Computed values

At the harmonic transition-state theory on r²SCAN+rVV10//rev-vdW-DF2 level, the reaction Rh(cod)(Cp)* + O* → Rh(cyclo[CCHCHCHCH])(cod)* + OH* on Rh(111) (cod: 1,5-cyclooctadiene) (remark: the same calculation in rev-vdW-DF2 missed its lab check on barriers; an adsorbate's ring lies on the surface, and has nearly left its metal; the slab's lower magnetic state isn't used) shows a log10 kb (s⁻¹ per site, unit coverages) at 300 °C of -12.5. According to harmonic transition-state theory on optB88-vdW//rev-vdW-DF2, the reaction MoCp2Cl2* + Si(CH3)3* → MoCp2Cl* + SiCl(CH3)3* on Mo(110) (remark: the same calculation in rev-vdW-DF2 missed its lab check on barriers; an adsorbate's ring lies on the surface, and has nearly left its metal; the barrier may be far too high, as the path may not begin at the reactant's lowest pose) has a log10 kb (s⁻¹ per site, unit coverages) at 300 °C of -26.6. At the harmonic transition-state theory on optB88-vdW//rev-vdW-DF2 level, the reaction Ru(C6H6)(chd)* + O* → Ru(cyclo[CCHCHCHCHCH])(chd)* + OH* on Ru(10-11) (chd: 1,3-cyclohexadiene) (remark: the same calculation in rev-vdW-DF2 missed its lab check on barriers; an adsorbate's ring lies on the surface, and has nearly left its metal) shows a log10 kb (s⁻¹ per site, unit coverages) at 300 °C of -19.5. According to harmonic transition-state theory on RPBE//rev-vdW-DF2, the elementary step Si2H6* ⟶ SiH3SiH2* + H* on an Ir(211) surface precovered with hexafluoroacetylacetonate at 1.6 nm⁻² (1.82 nm² cell, hfac: hexafluoroacetylacetonate) (remark: a bond is so stretched that an adsorbate may be little more than its pieces) has a log10 kb (s⁻¹ per site, unit coverages) at 300 °C of -17.0.